Simulation summary

Formula & Space group & Case & Method & Remark & Volume per atom [Å³ per atom] \\
\hline
Rb$_2$NbF$_4$ & #139 & - & r2SCAN-L & - & 18.3 \\
CdAg2VS4 & I-4 & - & HSE06 & - & 23.2 \\
ordered Sn$_{0.25}$Ge$_{1.75}$C & #156 & +1% uniaxial strain along [11-20] & GFN1-xTB (tight binding) & doubtful: the cells may differ in a second way, such as a distortion that only some of them made, so their differences needn't come from the stated change & 16.5 \\
AsSe$_2$ & #12 & - & r2SCAN+D4 & - & 25.8 \\